Computed values

Calculations on ZrHfSi2 (Pmmm) (on the lattice of ZrTiSi2) with r2SCAN meta-GGA yield an average nearest-neighbor distance of 2.712 Å and an average distance from the Hf site to its 12 nearest neighbors of 2.852 Å.
Calculations on ordered SnS0.25Se1.5Te0.25 (Pm) (same cell size and shape as Mo4SSe6Te) with PBE+D3(BJ) yield an average nearest-neighbor distance of 2.578 Å and an average distance from the Sn site to its 6 nearest neighbors of 2.836 Å.
Calculations on YNbO4 (Pnna) (same cell size and shape as BiNbO4) with DFT (PBEsol) yield an average nearest-neighbor distance of 1.957 Å and an average distance from the Y site to its 4 nearest neighbors of 2.216 Å.
Calculations on a freestanding sheet of TaWS4 (under an in-plane biaxial strain of +1.2%) with DFT (PBE) yield an average nearest-neighbor distance of 2.444 Å, a thickness between the outermost atoms of 3.110 Å, a shortest Ta–neighbor distance in the first coordination shell of 2.467 Å and a maximum first-shell bond length around tantalum of 2.490 Å.
Calculations on Zn5Ga (P-6m2) (-4.5% uniaxial strain along [1-100], other dimensions held) with DFT (PBEsol) yield an average nearest-neighbor distance of 2.589 Å, a shortest Zn–neighbor distance in the first coordination shell of 2.589 Å and a maximum first-shell bond length around zinc of 3.019 Å.
Calculations on a freestanding sheet of GaSbTe3 with DFT (PBEsol) yield an average nearest-neighbor distance of 2.874 Å, a thickness between the outermost atoms of 6.986 Å, a unit cell dimension a of 4.094 Å and an average distance from the Ga site to its 6 nearest neighbors of 2.866 Å.
Calculations on YAlO3 (R-3c) ((0001) in-plane biaxial strain of +2.25%, no out-of-plane cell relaxation) with DFT (PBEsol) yield an average nearest-neighbor distance of 1.989 Å, a shortest Al–neighbor distance in the first coordination shell of 1.922 Å and a maximum first-shell bond length around aluminum of 1.922 Å.
Calculations on FeCo4Ni (P3m1) ((0001) in-plane biaxial strain of +1%, no out-of-plane cell relaxation) with DFT (PBEsol) yield an average nearest-neighbor distance of 2.451 Å, a shortest Co–neighbor distance in the first coordination shell of 2.435 Å and a maximum first-shell bond length around cobalt of 2.527 Å.
Calculations on PtNi2 (I4/mmm) (under uniaxial strain of +1.6% in the [110] direction, other dimensions fixed) with DFT (PBE) yield an average nearest-neighbor distance of 2.530 Å, a shortest Ni–neighbor distance in the first coordination shell of 2.475 Å and a maximum first-shell bond length around nickel of 2.704 Å.
Calculations on ordered In0.5Al0.25Ga0.25N (Cm) ((100) in-plane biaxial strain of +1%, no out-of-plane cell relaxation) with DFT (PBEsol) yield an average nearest-neighbor distance of 1.988 Å, a shortest Ga–neighbor distance in the first coordination shell of 1.977 Å and a maximum first-shell bond length around gallium of 2.022 Å.
Calculations on PtCd2 (Fm-3m) with DFT (PBEsol) yield an average nearest-neighbor distance of 2.734 Å, a unit cell dimension a of 6.313 Å and an average distance from the Cd site to its 4 nearest neighbors of 2.734 Å.
Calculations on HfSnO4 (Cmmm) (+3% shear strain between [010] and [001]) with DFT (PBEsol) yield an average nearest-neighbor distance of 2.066 Å, a shortest O–neighbor distance in the first coordination shell of 2.063 Å and a maximum first-shell bond length around oxygen of 2.099 Å.
Calculations on ordered Mg0.5Zn0.5O (P3m1) ([1-100], [11-20] shear strain component = +1.5%) with DFT (PBE) yield an average nearest-neighbor distance of 1.995 Å, a shortest Zn–neighbor distance in the first coordination shell of 2.005 Å and a maximum first-shell bond length around zinc of 2.007 Å.
With DFT (PBE), we obtain for a sheet of Cd3GeSSe2Te an average nearest-neighbor distance of 2.722 Å, a thickness between the outermost atoms of 3.589 Å, a unit cell dimension a of 3.986 Å, a unit cell dimension b of 7.873 Å and an average distance from the Cd site to its 5 nearest neighbors of 2.841 Å.
With DFT (PBEsol), we obtain for Mg7Li (P-6m2) (-1.5% biaxial strain in the (0001) plane, other dimensions held) an average nearest-neighbor distance of 3.094 Å, a shortest Li–neighbor distance in the first coordination shell of 3.090 Å and a maximum first-shell bond length around lithium of 3.119 Å.
With DFT (PBEsol), we obtain for ordered Ti3Ga0.5Al0.5C (P4/mmm) (same cell size and shape as Sc6GaAlC2) an average nearest-neighbor distance of 2.408 Å and an average distance from the Ti site to its 2 nearest neighbors of 2.225 Å.
Calculations on TaMoS4 (P-6m2) ((0001) in-plane biaxial strain of +3.6%, no out-of-plane cell relaxation) with PBE+D3(BJ) yield an average nearest-neighbor distance of 2.462 Å, a shortest Ta–neighbor distance in the first coordination shell of 2.478 Å and a maximum first-shell bond length around tantalum of 2.478 Å.
Calculations on NaLiP2F12 (R-3m) (on the lattice of NaLiSb2F12) with DFT (PBE) yield an average nearest-neighbor distance of 1.748 Å and an average distance from the P site to its 6 nearest neighbors of 1.646 Å.
Calculations on WCrO6 (P4/nmm) (same cell size and shape as WMoO6) with DFT (PBE) (remark: doubtful) yield an average nearest-neighbor distance of 1.787 Å and an average distance from the Cr site to its 5 nearest neighbors of 1.843 Å.
Calculations on SnSi5Ge6 (P-4m2) ([110], [001] shear strain component = +1.12%) with DFT (PBE) yield an average nearest-neighbor distance of 2.452 Å, a shortest Sn–neighbor distance in the first coordination shell of 2.607 Å and a maximum first-shell bond length around tin of 2.617 Å.
With r2SCAN meta-GGA, we obtain for ordered Hg0.5Zn0.5S (P63mc) ([1-100], [0001] shear strain component = +4.5%) an average nearest-neighbor distance of 2.387 Å, a shortest Hg–neighbor distance in the first coordination shell of 2.526 Å and a maximum first-shell bond length around mercury of 2.536 Å.
With r2SCAN meta-GGA, we obtain for FeGa3 (P42/mnm) (+2.4% biaxial strain in the (001) plane, other dimensions held) an average nearest-neighbor distance of 2.395 Å, a shortest Fe–neighbor distance in the first coordination shell of 2.387 Å and a maximum first-shell bond length around iron of 2.829 Å.
With DFT (PBEsol), we obtain for La2CuO4 (I4/mmm) (same cell size and shape as Nd2CuO4) an average nearest-neighbor distance of 2.149 Å and an average distance from the La site to its 4 nearest neighbors of 2.300 Å.
Calculations on ordered In0.75Ga0.25As0.75Sb0.25 (Pm) (same cell size and shape as In3GaP3Sb) with DFT (PBEsol) yield an average nearest-neighbor distance of 2.511 Å and an average distance from the As site to its 4 nearest neighbors of 2.544 Å.